DFT results

When YPd₂Si₂ in I4/mmm is calculated with DFT-PBEsol (remark: not checked against measurements), the Fermi surface area summed over both spins is 27.9 Å⁻², the mean Fermi velocity is 6.59 ×10⁵ m/s and the density of states at the Fermi level is 0.459 states/(eV atom).